We ran DFT (r2SCAN) on neutral Hf on the Fe site in MnFeHfSi$_{2}$ [No. 119] (periodic cell with 25 atoms) and found that its density of states within about 0.4 eV of the Fermi level is 0.396 states/eV per atom, its spin polarisation near the Fermi level is -1.13 %, its net spin moment of the cell is 19.99 μB and its largest spin moment on one atom is 2.717 μB. When As substituting for P in Sr2Pd4PSb3 [P-4m2] (1 in 4) is calculated with v2-sregTM, the density of states within about 0.4 eV of the Fermi level is 0.482 states/eV per atom. When MnPdP [No. 129] is calculated with DFT (PBEsol), the volume is 12.8 Å³ per atom. When La$_{3}$Au$_{2}$As$_{4}$ [No. 12] is calculated with hybrid DFT (HSE06), the density of states within about 0.2 eV of the Fermi level is 0.234 states/eV per atom. We ran DFT (r2SCAN) on a substitutional Nb impurity at the Sc site in ScAg$_{2}$Sb [No. 123] (1/8 substitution) and found that its density of states within about 0.4 eV of the Fermi level is 0.330 states/eV per atom. When a neutral Mg vacancy (next to 1 Bi, 10 Mg and 1 Nb) in Mg14NbBi [P-6m2] (48-atom cell) is calculated with vdW-DF2, the density of states within about 0.4 eV of the Fermi level is 0.495 states/eV per atom. We ran rVV10 on Sn substituting for Pd in HfPd2Te6 [P-3m1] (1 in 8) and found that its substitution energy is 0.51 eV. When Zr$_{6}$IrTe$_{2}$ [No. 189] is calculated with SOGGA, the density of states within about 0.4 eV of the Fermi level is 0.718 states/eV per atom.